- baddeleyite-type HfO₂, defect pair of an indium-for-hafnium substitution and a zirconium-for-hafnium substitution, charge 0, spin 1/2, about C1 symmetry, nucleus: Hf with 7 O at 2.05 to 2.24 Å, 2.11 Å from the atom with the most spin: r2SCAN on HSE06 geometries (remark: the isotropic part lacks core polarization) ¹⁷⁷Hf isotropic hyperfine parameter a_iso -15.8 MHz, axial part (A∥ − A_iso)/2 of the ¹⁷⁷Hf hyperfine tensor -0.56 MHz